## interstitial F in a stack of monoclinic HfO2(010) between TiN(001) electrodes, 2.0 Å from the electrode's outer plane at interface 1, 9.4×10¹³ per cm²
LAK results
remark: one site in one model; the defect moves or rebonds away from this site; includes another atom's leaving its site; includes a wider rearrangement of the stack; only its sign was checked against measurements
change in the barrier to electrons at the gate electrode (positive when the effective work function goes up): 0.36 eV

## N vacancy in a stack of amorphous ZrO2 sandwiched between TiN(001) electrodes, with an excess of 5.2 O per nm², in the interfacial atomic layer of the electrode at interface 1, 5 Ti nearest neighbours, areal density 8.6×10¹³ cm⁻²
HSE06 results
remark: one site in one model; the defect moves or rebonds away from this site; includes another atom's leaving its site; includes a wider rearrangement of the stack; only its sign was checked against measurements
change in the barrier to electrons at the gate electrode (positive when the effective work function goes up): -0.21 eV